Calculated properties

* BeThB2O6 (Pca21), spin-unpolarized: DFT (r2SCAN) E_f -3.1 eV atom⁻¹
* NaBCl4 (I41/a): DFT (r2SCAN) E_f -1.4 eV atom⁻¹
* Tl2GeAs2S6 (P-3): hybrid DFT (HSE06) computed minimum direct band gap 1.51 eV
* tin dichloride difluoride (Cmce): hybrid DFT (HSE06) computed minimum direct band gap 4.00 eV
* LiV2ReO9 (P4/n), compare: mixture: DFT (LDA) DFT-LDA atomic volume 13.13 Å3/atom, E_form calculated within the LDA -2.289 eV atom⁻¹
* RbCl3 (P63/mmc): r²SCAN+rVV10 (remark: without LO-TO splitting) top zone-centre optical mode 250 cm-1
* CaHf3S6 (C2/m), wavelength: 633, thickness: 10: DFT-PBEsol plasma energy (minimum over polarisation directions) 1.50 eV, second-highest principal plasma energy divided by the highest 1, transparency bandwidth above the lowest plasmon energy 0.64 eV, reflectance R at λ = 633 nm 18 %, −Re(ε)/Im(ε) at a wavelength of 633 nm 0.00, lightness L* 59
* Ti4CN3 (Pm-3m): DFT-PBEsol electron-phonon-coupling-weighted log-average phonon energy 38.6 meV, clean-limit London penetration depth 37 nm, clean-limit coherence length 165 nm, superconducting gap anisotropy on the Fermi surface 54 %, λ⟨ω²⟩ 1160 meV²
* AlBr2O4(ClO2) (P1): GW (G₀W₀@r²SCAN) computed E_gap 5.6 eV
* Li4CdP2 (R3m): r²SCAN+rVV10 mean atomic volume 16 Å3/atom
* Cd3Se2Br2 (P-4m2): r²SCAN+rVV10 magnetic moment 0.0 μ_B/atom
* LiBeB2N3 (C2): at 0 K, PBE maximum rij^S 6.84 pm/V, largest n³r at constant strain 60.5 pm/V, maximum ratio of clamped n³r to the dielectric constant in the field direction 7.17 pm/V